{"compound": "Mo(NMe2)4 adsorbed on bare RuO2(110)", "system": "non-dissociative adsorption, θ = 0.85 nm⁻²", "method": "vdW-DF2", "remark": "at best metastable, as a reacted form is lower in r2SCAN+rVV10", "min. d(Mo–Ru), adsorbate Mo to surface Ru [Å]": 2.71}